First-principles data

At the PBEsol with a finer k-mesh on r2SCAN+rVV10 geometries level, a shorted capacitor of wurtzite Ga0.67Sc0.33N (0001) between W(110) electrodes (8 cation planes thick, ordered alloy with zigzag chains of the rarer cation, bcc W strained to fit the film, single domain) (remark: the same calculation in r2SCAN+rVV10 missed its lab check; an interface reacted; includes any change in the interface's bonding) shows an n-type Schottky barrier for P away from the electrode relative to P toward it of -0.60 eV.

According to HSE06 on r2SCAN geometries, the nearest metal to an H on metal at an O vacancy holding two H (charge +2) in amorphous multicomponent oxide with In, Ga and Zn cations in a mole ratio of 1:1:2 (remark: such values missed their lab check; a learned potential made the glass; some sites include a lasting rearrangement of the glass) has a site-averaged magnitude of the ⁶⁷Zn NMR quadrupolar coupling C_Q (6 such Zn sites) of 26.2 MHz, a ⁶⁷Zn NMR quadrupolar coupling magnitude abs(C_Q), lowest of 6 Zn sites of 19.8 MHz, a largest absolute ⁶⁷Zn quadrupole coupling constant C_Q among 6 sites occupied by Zn of 40.2 MHz and a 1σ spread in the magnitude of C_Q(⁶⁷Zn) across 6 Zn sites of 7.7 MHz.

According to r2SCAN, an In atom (bonded to 6 O; 3.95 Å from the defect) at an O vacancy holding two H (charge +2; as one H on metal and a hydroxyl; the missing O was bonded to 1 Ga and 3 Zn; nearest metals Zn at 1.9 Å, Zn at 2.0 Å, Zn at 2.3 Å, Ga at 3.1 Å and Zn at 3.4 Å) in amorphous In-Ga-Zn oxide (In:Ga:Zn = 2:1:3) (remark: not checked against measurements; a learned potential made the glass; without the cell's charged background, about 0.2 eV higher per unit of positive charge; with the core hole its sign may differ) has an initial-state ΔBE(In 1s) vs. the In mean in the defect-free film of 0.16 eV and an In 1s binding energy shift in the initial-state approximation, relative to the same atom without the defect of -0.04 eV.

At the ωB97M-V/SMD//B3LYP-D4 with 12 explicit outer waters level, aqueous [Cd(C2H7NO)2(H2O)2]²⁺ (octahedral, singlet, ligand bound by 2 alcohol OH and 2 amine N, protonated at coordinated alcohol O ×2; ligand, in any protonation state: ethanolamine) shows a net IAO charge on the outer-sphere waters of 0.25 e.